Computed values

1. gas-phase reaction Ga(thd)3 → Ga(thd)2 + thd, thd: 2,2,6,6-tetramethyl-3,5-heptanedionato: a collision-limit estimate on PBE0-D3(BJ) (remark: not checked against measurements) log10 of an upper bound on the high-pressure rate constant in s⁻¹ at 200 °C -23.0, log10 of an upper bound on the high-pressure rate constant in s⁻¹ at 300 °C -15.0, log10 of an upper bound on the high-pressure rate constant in s⁻¹ at 400 °C -9.4
2. gas-phase reaction PCl2(NMe2) → PCl2 + NMe2: a collision-limit estimate on ωB97M-V//PBE0-D3(BJ) (remark: not checked against measurements) log10 of an upper bound on the high-pressure rate constant in s⁻¹ at 200 °C -14.4, log10 of an upper bound on the high-pressure rate constant in s⁻¹ at 300 °C -8.5, log10 of an upper bound on the high-pressure rate constant in s⁻¹ at 400 °C -4.4
3. gas-phase reaction AlHI2 → AlI2 + H: a collision-limit estimate on ωB97M(2)//PBE0-D3(BJ) (remark: not checked against measurements) log10 of an upper bound on the high-pressure rate constant in s⁻¹ at 200 °C -20.5, log10 of an upper bound on the high-pressure rate constant in s⁻¹ at 300 °C -14.0, log10 of an upper bound on the high-pressure rate constant in s⁻¹ at 400 °C -9.4
4. the gas-phase reaction LaCl3(NH3) → LaCl3 + NH3: a collision-limit estimate on PBE0-D3(BJ) (remark: not checked against measurements) log10 of an upper bound on the high-pressure rate constant in s⁻¹ at 200 °C 4.5, log10 of an upper bound on the high-pressure rate constant in s⁻¹ at 300 °C 6.7, log10 of an upper bound on the high-pressure rate constant in s⁻¹ at 400 °C 8.3
5. gas-phase reaction MoO2(OEt)2 → MoO2(OEt) + OEt: a collision-limit estimate on CCSD(T)//PBE0-D3(BJ) (remark: not checked against measurements) log10 of an upper bound on the high-pressure rate constant in s⁻¹ at 200 °C -24.5, log10 of an upper bound on the high-pressure rate constant in s⁻¹ at 300 °C -16.6, log10 of an upper bound on the high-pressure rate constant in s⁻¹ at 400 °C -11.1
6. gas-phase reaction Ti(vinyl)(NMe2)3 → Ti(NMe2)3 + vinyl: a collision-limit estimate on ωB97M(2)//PBE0-D3(BJ) (remark: not checked against measurements) log10 of an upper bound on the high-pressure rate constant in s⁻¹ at 200 °C -16.6, log10 of an upper bound on the high-pressure rate constant in s⁻¹ at 300 °C -10.4, log10 of an upper bound on the high-pressure rate constant in s⁻¹ at 400 °C -6.1
7. gas-phase reaction Ta(NtBu)(NEt2)3 → Ta(NtBu)(NEt2)2 + NEt2: a collision-limit estimate on ωB97M-V//PBE0-D3(BJ) (remark: not checked against measurements) log10 of an upper bound on the high-pressure rate constant in s⁻¹ at 200 °C -20.7, log10 of an upper bound on the high-pressure rate constant in s⁻¹ at 300 °C -13.4, log10 of an upper bound on the high-pressure rate constant in s⁻¹ at 400 °C -8.3
8. gas-phase reaction LaCl2(OH) → LaCl2 + OH: a collision-limit estimate on r²SCAN-D4//PBE0-D3(BJ) (remark: not checked against measurements) log10 of an upper bound on the high-pressure rate constant in s⁻¹ at 200 °C -41.0, log10 of an upper bound on the high-pressure rate constant in s⁻¹ at 300 °C -30.9, log10 of an upper bound on the high-pressure rate constant in s⁻¹ at 400 °C -23.8